Calculations on MoS2 (space group P63/mmc) (2H polytype, in tension along [2-1-10], other stresses relaxed) with rev-vdW-DF2 yield a σ_true (tension, ε = 13.8%) of 15.7 GPa, a σ_true (tension, ε = 14.4%) of 15.8 GPa and a σ_true (tension, ε = 14.7%) of 15.9 GPa. Calculations on HCl on the clean TiO2-terminated tetragonal SrTiO3(001) surface (coverage 0.83 per nm², reacted: split into Cl (on Ti) and H (on O), 1 Cl-H bond opened) with r2SCAN+rVV10 (remark: not checked against measurements; the real surface's reconstruction is left out; other products may be lower) yield a reactive adsorption energy relative to the gas-phase molecule (negative = exothermic) of -1.91 eV. With r2SCAN-D4//ωB97X-D3(BJ), we obtain for the gas-phase oxidative addition Ir(C2H4)Cp + HCl → IrH(C2H4)CpCl (remark: the same calculation in ωB97M-V missed its lab check on transition metals' reaction enthalpies) a heat of reaction ΔH at 298 K of -196.0 kJ/mol. With r2SCAN-D4//ωB97X-D3(BJ), we obtain for gaseous Ru(CO)4(PF3) (name: tetracarbonyl(trifluorophosphine)ruthenium) (remark: not checked against measurements) a vertical ionization energy of 8.55 eV, an adiabatic ionisation potential (AIP) of 7.69 eV, an electron affinity E(optimized neutral) − E(optimized anion) of 1.09 eV and an anion vertical detachment energy of 2.39 eV. Calculations on NH3 on hydroxylated α-quartz SiO2(0001) with 9.7 geminal (Q2) silanols per nm² (coverage 0.70 per nm², intact) with RPBE-D3//r2SCAN+rVV10 (remark: the same calculation in r2SCAN+rVV10 missed its lab check) yield an E_ads (negative for stable adsorption) of -0.49 eV. Calculations on a 5-layer stack of WSe2 in AbA BcB CaC AbA BaB stacking (sites lettered from the bottom, anions in capitals) with optB86b-vdW (remark: not checked against measurements) yield a valence band edge referenced to the upper vacuum level of -5.087 eV and a CBM vs. vacuum (top surface) of -4.032 eV. Calculations on an N atom (in C6H18N3Ti; bonded to 2 C and Ti; one of 3 alike) of the adsorbed product of the step N-H* + Ti(NMe2)4 → N-Ti(NMe2)3* + HNMe2 on β-Si3N4(0001) slab terminated by 6.0 NH2 and 6.0 NH per square nanometer of surface (coverage 0.67 per nm²) with r2SCAN on r2SCAN+rVV10 geometries (remark: the product may have lower forms) yield a Bader charge on N in the ground state of -1.25 e, a net Bader charge of the core-ionized nitrogen atom, core-hole charge included of -1.19 e, an adsorbate Bader electron gain in the core-hole state (overstates charge transfer) of 0.16 and an initial-state N 1s CLS range over like atoms (max − min) of 0.44 eV. With rev-vdW-DF2, we obtain for self-adsorbed atomic Pt on Pt(111) (1.29 nm² cell) (remark: lies above a mixture of thinner and denser layers in rev-vdW-DF2) a φ (coverage 9.3 nm⁻²) of 5.71 eV, a mean Bader charge per adsorbate at 9.3 per nm² of -0.04 e, a φ (coverage 11.7 nm⁻²) of 5.78 eV and a mean Bader charge per adsorbate at 11.7 per nm² of -0.04 e. Calculations on platinum at the hafnium position (PtHf) in ordered Hf0.5Zr0.5O2 (space group Pc) (net spin 1 μB at charge -3 and 0 μB at charge -4) with HISS (remark: it has rearranged away from the named sites; one charge is never the lowest (negative U); one vibration describes it poorly; the host also self-traps holes; such barriers missed their lab check, and real ones can be far lower) yield a Marcus activation energy for hole capture by the defect in charge state -4 of 1.27 eV. With harmonic transition-state theory on r2SCAN+rVV10//rev-vdW-DF2, we obtain for the reaction Al(CH3CH(CH2)CH3)3* → Al(CH3CH(CH2)CH3)2* + CH3CH(CH2)CH3* on Al/Ni-terminated NiAl(110) precovered with 1.8 (Cp) per nm² (1.64 nm² cell) (remark: the same calculation in rev-vdW-DF2 missed its lab check on clean surfaces' barriers; the saddle has no imaginary mode on a rigid slab; getting through the layer probably has a higher barrier; may be too fast, as any rise to the separated fragments isn't counted) a decadic logarithm of the reactive sticking coefficient at 300 °C in the absence of blocking by the layer of -2.6. Calculations on interstitial F in amorphous In-Zn oxide (In:Zn = 1:3) (at a site where it rests at charge -1 as a fluoride ion, with F bonded to Zn at 2.03 Å, Zn at 2.07 Å, Fermi level at the conduction band minimum, against ½F2) with DD-PBE0 (remark: a learned potential made the glass; not checked against measurements; one site in one model) yield a formation energy in charge state -1 of -3.02 eV. With ωB97M-V//PBE0-D3(BJ), we obtain for the gas-phase reaction Fe(CO)4(N2) → Fe(CO)3(N2) + CO (remark: this method missed its lab check; unsure, as CCSD(T) disagrees; a ground state's spin is unsure) a bond dissociation enthalpy, ΔH_298 of 106.2 kJ/mol, a reaction Gibbs free energy at 298 K and 1 bar of 49 kJ/mol, a reaction Gibbs free energy at 500 K and 1 bar of 11 kJ/mol and a reaction Gibbs free energy at 700 K and 1 bar of -28 kJ/mol. With PBE0-D3(BJ)//ωB97X-D3(BJ), we obtain for gaseous CHCl2Br (name: bromodichloromethane) a vertical ionization energy of 10.57 eV and an adiabatic ionisation potential (AIP) of 10.36 eV. Calculations on O interstitial in amorphous InGaZnO4 (cooling rate 3 K/ps) (at a site where it rests at charge 0 as a peroxide ion, with O bonded to Ga at 1.93 Å, Ga at 1.94 Å, and O bonded to In at 2.25 Å, Zn at 2.38 Å) with HSE06 (remark: a learned potential made the glass; not checked against measurements, and a related check on crystals missed; a single hole may be bound too weakly; one site in one model) yield an E_c − ε(0/-1) of 0.52 eV, an E_c − ε(-1/-2) of 1.08 eV, an ε(0/-1) − E_v of 2.03 eV and an ε(-1/-2) − E_v of 1.47 eV. With r2SCAN+rVV10//rev-vdW-DF2, we obtain for SiHBr2* → SiBr2* + H* on Si-terminated TiSi(210) (b < c < a) (remark: the same calculation in rev-vdW-DF2 missed its lab check) an intrinsic activation energy of the surface step, from the adsorbed reactant of 0.54 eV. Calculations on the aqueous TiF3-OTi(OH)3 + HF reaction (Ti–O cleavage, TiO2 cluster model) (3 further explicit waters, etchant at 1 mol/L, a path on which the metal first binds the new group) with r2SCAN-D4/SMD//B3LYP-D4 (remark: this method missed its lab check; includes the metal's uptake of water; the metal may hold too few waters; forms with a further bridge, which can be much lower, were left out) yield a ΔG(separated reactants → reactant complex) at 25 °C of -23.6 kJ/mol, a Gibbs free energy of the first transition state (Ti-F bond formation and 2 H transfers) relative to the separated reactants at 25 °C of -0.4 kJ/mol, a Gibbs free energy change from the separated reactants to the bond-intact intermediate bearing a new non-water ligand on the metal center at 25 °C of -61.4 kJ/mol and a Gibbs free energy change from the separated reactants to the product complex at 25 °C of -47.4 kJ/mol. With r2SCAN-D4//ωB97X-D3(BJ), we obtain for electron ionization of gaseous V(NH2)4 with neutral loss of V(NH2)3 to leave NH2⁺ and 2 free electrons (remark: not checked against measurements) a thermochemical threshold at 0 K of 14.50 eV. With r2SCAN, we obtain for wurtzite AlN in which Zn replaces 6.25% of the cations and 2.08% of the N sites are left vacant for charge compensation (stress-free, one quasi-random Al45Zn3N47 cell, single domain) (remark: not checked against measurements) a piezoelectric stress coefficient e33 of 1.51 C/m2, a piezoelectric stress coefficient e31 of -0.54 C/m2, a piezoelectric stress coefficient e15 of -0.30 C/m2 and an e31,f of -0.98 C/m2. Calculations on individual Mg atom on free-standing graphene with a pore-6 defect (six atoms of one ring removed), its 6 edge atoms each decorated with a single F with HSE06+rVV10 on r2SCAN+rVV10 geometries (remark: the same calculation in r2SCAN+rVV10 missed its lab check) yield a relative energy of the permeation transition state (reference: isolated atom) of 0.35 eV and an energy at the top of the pass-through path measured from the adatom state on the pristine monolayer of 0.52 eV. With HSE06 on r2SCAN geometries, we obtain for an extra Mg atom in silicon-rich hydrogenated amorphous silicon nitride (SiN:H) with 13% H (charge +1, Fermi level at mid-gap, mean over cells' lowest sites) (remark: not checked against measurements; the glass is a bond-switching model; charge or spin leaves the guest in some cells; the glass settled further in some cells; the guest binds to a flaw of the glass in some cells) an E_sol vs. isolated Mg atom of -0.33 eV. Calculations on the reaction HCl(g) → Cl(surface) + 1/2 H2(g) on clean p(2×2)-reconstructed Si(100) surface with asymmetric (buckled) dimers after uptake of 5.1 Cl atoms/nm² (1.18 nm² cell) with RPBE//r2SCAN+rVV10 (remark: r2SCAN+rVV10 missed its lab check on metals) yield a coverage-averaged reaction energy, 0 → this coverage of -1.46 eV. With harmonic transition-state theory on optB88-vdW//rev-vdW-DF2, we obtain for the reaction CH2CHCH(CH2)O* → CH2CHCHCH2* + O* on Ir(111) (remark: the same calculation in rev-vdW-DF2 missed its lab check on barriers) a lg(k_fwd/s⁻¹) at 200 °C of 2.8, a lg(k_fwd/s⁻¹) at 300 °C of 4.7, a lg(k_fwd/s⁻¹) at 400 °C of 6.0 and a lg(k_rev/s⁻¹) at 300 °C, site-normalised, unit coverages of 0.7. With LDA + Kubo-Greenwood on PBEsol geometries, we obtain for chemical (antisite) disorder in AuAl (space group P21/m) (long-range order parameter 0.76, where 1 is ordered and 0 random, atoms at rest, averaged over directions) (remark: not checked against measurements; the perfect host distorts too; a cell changed shape, which a film might not allow) a ρ_0 of 53.9 μΩ cm. Calculations on the conversion of [WOF3(OH)(H2O)] to [WOF4(H2O)] in water with uptake of HF and release of H2O with PBE0-D3(BJ)/SMD//B3LYP-D4 with no outer waters (remark: not checked against measurements, and ωB97M-V/SMD's mean absolute error on binding constants is 8.1 log units) yield a log_10 K (25 °C) of 1.4.